{"compound": "4H-silicon carbide", "system": "nearest-neighbor Mg_{Si}–Mg_{Si} pair, 4H polytype, charge -1, C1 but nearly Cs symmetry, local vibrational mode: the 3rd highest of 3, mostly of atoms other than the defect's Mg, in a phonon gap", "method": "r2SCAN", "remark": "the ground state's spin is unsure", "share of the mode's kinetic energy (on a C 2.13 Å from the defect's Mg)": 0.61, "share of the mode's kinetic energy (on a nearby Si, the highest in share of 3 such)": 0.07, "share of the mode's kinetic energy (on a nearby Si, the 2nd highest in share of 3 such)": 0.07, "share of the mode's kinetic energy (on a nearby Si, the 3rd highest in share of 3 such)": 0.06, "share of the mode's kinetic energy (on the defect's Mg)": 0.04}
{"compound": "gas-phase dissociative ionization e⁻ + MoO2Cl(NEtMe) → MoO2Cl + NEtMe⁺ (rearranged) + 2 e⁻", "method": "r²SCAN-D4//ωB97X-D3(BJ)", "remark": "not checked against measurements", "thermochemical threshold energy at 0 K [eV]": 8.98}
{"compound": "the gas-phase dissociative ionization e⁻ + SiOCl2 → SiOCl⁺ + Cl + 2 e⁻", "method": "PBE0-D3(BJ)//ωB97X-D3(BJ)", "remark": "not checked against measurements", "thermochemical threshold energy at 0 K [eV]": 13.68}
{"compound": "tetragonal (P42/nmc) ZrO₂ co-doped with Gd on 12.5% and Ce on 6.25% of the cation sites, with compensating vacancies on 3.12% of the O sites", "system": "zero external stress, random alloy modelled by one Zr₂₆Gd₄Ce₂O₆₂ SQS", "method": "r²SCAN+rVV10", "remark": "not checked against measurements; the tetragonal cell is distorted, and is tetragonal only on average", "mean optical permittivity": 5.08}
{"compound": "Ta in place of Hf paired with N in place of O at the 180° domain wall on (010) in polar orthorhombic (Pca21) Hf0.5Zr0.5O2", "system": "unchanged tetragonal pattern, no offset of the polar layers, alternating (001) cation layers, defect complex of charge 0 at (0, 0, 0) and (0.25, -0.25, 0.25) in the nonpolar parent's unit cell, 3-coordinated O site, one complex per 53 Å² of domain wall", "method": "PBEsol on r²SCAN+rVV10 geometries", "remark": "not checked against measurements; the wall slides freely from some places", "binding energy to the wall (positive if they attract) [eV]": 0.135}
{"compound": "amorphous In-Ga oxide (In:Ga = 2:1)", "system": "O vacancy (charge +1; the missing O was bonded to 1 In and 2 Ga; nearest metals Ga at 2.1 Å, Ga at 2.5 Å, In at 2.6 Å, In at 3.3 Å and Ga at 3.3 Å)", "method": "HSE06", "remark": "not checked against measurements; a learned potential made the glass; it may ionize in a larger cell", "energy relative to the mean of the two neighbouring charge states (positive if this form is never stable) [eV]": 0.24}
{"compound": "amorphous In-Zn oxide (In:Zn = 2:1)", "system": "O atom (neighbours Zn at 2.01 Å (which has 4 O), In at 2.11 Å (5 O), In at 2.20 Å (5 O), In at 2.32 Å (4 O); 3.29 Å from the defect) at an O vacancy (charge 0; the missing O was bonded to 3 In; nearest metals In at 1.4 Å, In at 2.1 Å, In at 2.4 Å, In at 3.3 Å and In at 3.3 Å)", "method": "LAK on r²SCAN geometries", "remark": "such values missed their lab check; a learned potential made the glass; the sign means little, as η is near 1", "quadrupole coupling C_Q of ¹⁷O [MHz]": 1.39, "field-gradient asymmetry η": 0.92}
{"compound": "pair of neutral Ar and As atoms in vacuum", "system": "lowest-energy electronic state found", "method": "scalar-relativistic r²SCAN", "highest occupied orbital energy (1.8 Å apart) [eV]": -3.85, "highest occupied orbital energy (2 Å apart) [eV]": -4.01, "highest occupied orbital energy (2.2 Å apart) [eV]": -4.16, "highest occupied orbital energy (2.4 Å apart) [eV]": -4.52, "highest occupied orbital energy (2.6 Å apart) [eV]": -5.12, "highest occupied orbital energy (2.8 Å apart) [eV]": -5.55}